Computed values

compound  symmetry  system  method  remark  result
SrV4O10  P-1  -  HSE06  -  calculated ε(lowest unoccupied) − ε(highest occupied) 2.681 eV; max. atomic spin moment ms 0.758 Bohr magnetons
K₂AuAsS₄  P2₁/m, #11  neutral S antisite on the Au site, 32-atom cell  HSE06  -  calculated ε(lowest unoccupied) − ε(highest occupied) 1.373 eV; total magnetization of the cell 1 Bohr magnetons; max. atomic spin moment ms 0.307 Bohr magnetons
ZrPdSi  Pnma, #62  Cd-for-Pd substitution, 1 in 8  PBEsol  -  calculated ε(lowest unoccupied) − ε(highest occupied) 0.000 eV
Cd₂GeAs₄  Pnma, #62  Bi-for-Cd substitution, 1 in 8  LAK  -  calculated ε(lowest unoccupied) − ε(highest occupied) 0.000 eV
W2MoVTe8  P3m1  -  r2SCAN  -  calculated ε(lowest unoccupied) − ε(highest occupied) 0.097 eV
Sc₂Mn₂O₇  Fd-3m, #227  Cr-for-Mn substitution, 1 in 8  r2SCAN+rVV10  -  calculated ε(lowest unoccupied) − ε(highest occupied) 0.528 eV
CdO  Pmmn  neutral O vacancy (site 2 of 2), 24-atom cell  LDA  -  calculated ε(lowest unoccupied) − ε(highest occupied) 0.028 eV
4H-SiC  P6₃mc, #186  Fe-for-Si substitution (site 2 of 2), 1 in 16  GW (G₀W₀@r2SCAN)  -  calculated ε(lowest unoccupied) − ε(highest occupied) 0.962 eV
Y2VPO8  I-4m2  N substituting for O (next to 1 P), 1 in 24  PBEsol  -  calculated ε(lowest unoccupied) − ε(highest occupied) 0.431 eV
Cu₂Te₂O₅Cl₂  P-4, #81  Br-for-Cl substitution, 1 in 8  HSE06  not the ground state  calculated ε(lowest unoccupied) − ε(highest occupied) 2.962 eV; total magnetization of the cell 8 Bohr magnetons; max. atomic spin moment ms 0.735 Bohr magnetons
ordered Cd₀.₃₇₅Zn₀.₆₂₅O  P3m1, #156  -  vdW-DF-cx  -  calculated ε(lowest unoccupied) − ε(highest occupied) 0.000 eV
MgHg₃Zn₂Te₆  P3m1, #156  Ga-for-Hg substitution (site 1 of 3), 1 in 9  PBEsol  -  calculated ε(lowest unoccupied) − ε(highest occupied) 0.000 eV
Cd₂Hg₄STe₅  P3m1, #156  -  HSE06  -  calculated ε(lowest unoccupied) − ε(highest occupied) 0.091 eV
wolframite-type InVO4  P2/c  Zr substituting for In, 1 in 4  HSE06  -  calculated ε(lowest unoccupied) − ε(highest occupied) 1.695 eV; total magnetization of the cell 1 Bohr magnetons; max. atomic spin moment ms 0.829 Bohr magnetons
In₂Ga₄PSb₅  P3m1, #156  As-for-Sb substitution (site 1 of 5), 1 in 20  HSE06  -  calculated ε(lowest unoccupied) − ε(highest occupied) 0.000 eV
Ga6Al2N3As5  P1  neutral As interstitial, 32-atom cell  LDA  -  calculated ε(lowest unoccupied) − ε(highest occupied) 0.000 eV
α-Zn₃P₂  P4₂/nmc, #137  Bi-for-Zn substitution (site 3 of 3), 1 in 24  LDA  -  calculated ε(lowest unoccupied) − ε(highest occupied) 0.000 eV
Si₇CGe₆  R3, #146  neutral O interstitial defect, 28-atom cell  SOGGA  -  calculated ε(lowest unoccupied) − ε(highest occupied) 0.457 eV
K₂SiP₂  Ibam, #72  In-for-Si substitution, 1 in 6  HSE06  -  calculated ε(lowest unoccupied) − ε(highest occupied) 0.000 eV
BSeS  P-1  Sb substituting for Se, 1 in 12  LDA  -  calculated ε(lowest unoccupied) − ε(highest occupied) 0.111 eV
Ga₂Ti₂O₇  P2₁/c, #14  Cd-for-Ga substitution, 1 in 8  RS-DDH  -  calculated ε(lowest unoccupied) − ε(highest occupied) 3.086 eV; total magnetization of the cell 1 Bohr magnetons; max. atomic spin moment ms 0.757 Bohr magnetons
Ba₄GaTaO₈  Cmmm, #65  As-for-O substitution (next to 1 Ga and 1 Ta), 1 in 24  PBE0  -  calculated ε(lowest unoccupied) − ε(highest occupied) 2.182 eV; total magnetization of the cell 1 Bohr magnetons; max. atomic spin moment ms 0.354 Bohr magnetons
eulytine (Bi₄Si₃O₁₂)  -  Co-for-Si substitution, 1 in 6  HSE06  -  calculated ε(lowest unoccupied) − ε(highest occupied) 2.197 eV; total magnetization of the cell 5 Bohr magnetons; max. atomic spin moment ms 3.200 Bohr magnetons
In₆N₅As  Cm, #8  neutral H interstitial defect, 36-atom cell  HSE06  -  calculated ε(lowest unoccupied) − ε(highest occupied) 0.000 eV
Ba₂ZnO₃  C2/c, #15  As-for-O substitution (site 1 of 4), 1 in 12  HSE06  -  calculated ε(lowest unoccupied) − ε(highest occupied) 0.000 eV
ordered Sn₀.₄Ge₀.₂Si₀.₄  C2/m, #12  -  HSE06  -  calculated ε(lowest unoccupied) − ε(highest occupied) 0.154 eV
WMo₃S₂Te₆  Cm, #8  neutral Mo antisite on the Te site (site 2 of 6), 24-atom cell  SCAN+rVV10  -  calculated ε(lowest unoccupied) − ε(highest occupied) 0.021 eV
Ge  P-3m1, #164  Mo substitutional, 1 in 36  LDA  doubtful: the moment doesn't fit the electron count, so bands are partly filled on this k-mesh  calculated ε(lowest unoccupied) − ε(highest occupied) 0.000 eV
Cu₂ZrSSeTe  P-1, #2  Bi-for-Te substitution, 1 in 4  HSE06  -  calculated ε(lowest unoccupied) − ε(highest occupied) 0.000 eV
In₇P₆Sb  P1, #1  Se-for-P substitution (site 4 of 6), 1 in 12  LDA  -  calculated ε(lowest unoccupied) − ε(highest occupied) 0.000 eV
In₆P₂As₃Sb  Pmm2, #25  Ge-for-As substitution (site 1 of 2), 1 in 6  PBEsol+D3(BJ)  -  calculated ε(lowest unoccupied) − ε(highest occupied) 0.000 eV
In₄AlAsSb₄  P1, #1  -  optB88-vdW  -  calculated ε(lowest unoccupied) − ε(highest occupied) 0.000 eV